Computed values

Task: estimate the PBEsol on rescaled r²SCAN geometries result for a free-standing 0.78 nm diameter [100] nanowire of TiSi2 [Cmcm] (12 atoms per repeat, as Ti4Si8).
Answer: maximum atomic magnetic moment 0.47 μ_B, minimum atomic magnetic moment m_min (negative when opposite to the largest moment) -0.08 μ_B and summed site magnetic moments Σm_i per 12-atom cell 0.27 μ_B

Task: estimate the PBEsol on rescaled r²SCAN geometries result for diffusion of interstitial carbon in vanadium disilicide [P6222] (remark: not checked against measurements; reaching this path from the most stable site may cost more).
Answer: migration energy for three-dimensional diffusion excluding zero-point energy 1.33 eV and energy barrier to diffusion in 3D with zero-point vibrational energy from r2SCAN 1.31 eV

Q: What does DFT-r2SCAN give for an O atom (bonded to 1 In and 2 Ga; 2.88 Å from the defect) at an O vacancy holding one H (charge -1; as H on metal; the missing O was bonded to 1 In, 1 Ga and 1 Zn; nearest metals Ga at 1.5 Å, In at 1.8 Å, Zn at 2.1 Å, In at 3.6 Å and In at 3.6 Å) in amorphous In-Ga-Zn oxide (In:Ga:Zn = 2:1:1) (remark: such values missed their lab check; a learned potential made the glass; it may ionize in a larger cell; metals trap two of the electrons, and in HSE06 such forms are almost never as stable as charge +1)?
A: The nuclear quadrupole coupling constant C_Q of ¹⁷O is 5.16 MHz and the η (EFG) is 0.40.

Q: What does HSE06 ΔSCF on r²SCAN geometries give for the Si_{Zr}–Ga_{Zr} pair in monoclinic zirconium(IV) oxide (charge -1, atom: Si with 4 O at 1.65 to 1.68 Å, part of the defect) (remark: such values missed their lab check; the frozen core may make Si's shifts 10 to 20% too large)?
A: The Si 2p core-level shift with respect to Si_Zr in the 0 charge state is -0.61 eV.